transition-state theory on optB88-vdW//r²SCAN+rVV10 (no better than guessing on published processes) gives the initial uptake of MoO2Cl2 after the inhibitor (dimethylamino)trimethylsilane (100 Pa; a full layer wherever it stays) on TiN(111), with a full layer of NH in the places of the next N versus amorphous HfO2 with 6.7 OH per nm² (precursor gas at 10 Pa) (remark: r2SCAN+rVV10 missed its lab check on sticking probabilities; first steps on ideal surfaces, not a film's selectivity; one patch of a glass that a learned potential made; the limits are for a further step that takes 1 s or no time; this approach missed its lab check on selectivity) a lower limit of log10 of the uptake rate on NH-covered TiN over that on HfO2 (250 °C) of -4.0 and a upper limit of log10 of the uptake rate on NH-covered TiN over that on HfO2 (250 °C) of 0.0.